{"compound": "monoclinic GaY₅N₆", "space_group": "Cm, No. 8", "method": "PBE", "average distance from the Y site to its 4 nearest neighbors [angstrom]": 2.308}